DFT results

Task: estimate the DFT-r2SCAN result for Nd₃AlGe₃ (space group Cmcm).
Answer: mass per unit volume 6.78 g/cm3, energy above the lowest-energy combination of other phases 32 meV atom⁻¹ and DOS(EF) 0.51 per eV per atom

Q: What does r2SCAN+rVV10 give for ordered InAs₀.₂₅P₀.₇₅ (space group P4̄3m)?
A: The mass per unit volume is 4.98 g/cm3, the energy above the lowest-energy combination of other phases is 4 meV atom⁻¹ and the energy of cohesion is 3.38 eV per atom.

Task: estimate the r2SCAN+rVV10 result for B4 magnesium monosulfide.
Answer: mass per unit volume 2.08 g/cm3 and energy of cohesion 4.10 eV per atom
As measured, MgS (Fm-3m) has a cohesive energy of 739 kJ/mol (heats of formation). As measured, MgS (cubic, Fm-3m) has a density of 2.68 g/cm³ (theoretical density).

Q: What does revTPSS give for Sc2TiPt3 (space group Immm)?
A: The mass per unit volume is 11.55 g/cm3 and the DOS(EF) is 0.50 per eV per atom.